{"compound": "intermetallic TaNbCo3Ru", "space_group": "No. 10", "system": "1 + 1 superlattice", "method": "PBEsol", "mean bond length at the Ta site for 16-fold coordination [Å]": 2.838, "mean bond length at the Nb site for 16-fold coordination [Å]": 2.841}